Simulation summary

Nb$_{4}$FeP (P4/mcc); r2SCAN; log moment slope with log volume: 2.69; hydrostatic bulk modulus: 193 GPa
MgCoSb (P4/nmm); r2SCAN; log moment slope with log volume: 2.17; hydrostatic bulk modulus: 79.3 GPa
Co$_{2}$CrIn Heusler alloy; r2SCAN; log moment slope with log volume: 1.25; hydrostatic bulk modulus: 127 GPa
YZrFe6B4 (Pmmm); r2SCAN; log moment slope with log volume: 1.71; hydrostatic bulk modulus: 191 GPa
MnInCr$_{4}$Se$_{8}$ (F$\bar{4}$3m); r2SCAN; log moment slope with log volume: 0.37; hydrostatic bulk modulus: 68.9 GPa
LaFeRhP$_{2}$ (I$\bar{4}$m2); r2SCAN; log moment slope with log volume: 0.85; hydrostatic bulk modulus: 96.2 GPa
La$_{12}$Co$_{6}$Au (Im$\bar{3}$); r2SCAN; log moment slope with log volume: 2.80; hydrostatic bulk modulus: 38.2 GPa
Sc3Fe2Ge3 (Cmcm); r2SCAN; log moment slope with log volume: 1.56; hydrostatic bulk modulus: 100 GPa
BaSrRhO$_{3}$ (C2/m); r2SCAN; log moment slope with log volume: 0.16; hydrostatic bulk modulus: 104 GPa
Hf$_{3}$Co$_{2}$Ga$_{4}$ (P$\bar{6}$); r2SCAN; log moment slope with log volume: 2.87; hydrostatic bulk modulus: 148 GPa
Ba2YMoO6 (C2/m); r²SCAN+U; log moment slope with log volume: 0.39; hydrostatic bulk modulus: 143 GPa
Ti$_{3}$Sn$_{2}$V(PO$_{4}$)$_{6}$ (R3); r²SCAN+U; log moment slope with log volume: -0.08; hydrostatic bulk modulus: 48.3 GPa
Cu$_{6}$InO$_{8}$Cl (Fm$\bar{3}$m); r2SCAN; log moment slope with log volume: 0.25; hydrostatic bulk modulus: 164 GPa
Gd2Co7-type Th$_{2}$Fe$_{7}$; r2SCAN; log moment slope with log volume: 0.81; hydrostatic bulk modulus: 115 GPa
Sc$_{5}$Ga (Cmmm); r2SCAN; log moment slope with log volume: 0.88; hydrostatic bulk modulus: 62.7 GPa
HfMn$_{2}$Ga$_{5}$ (I4/mmm); r2SCAN; log moment slope with log volume: 1.16; hydrostatic bulk modulus: 98.7 GPa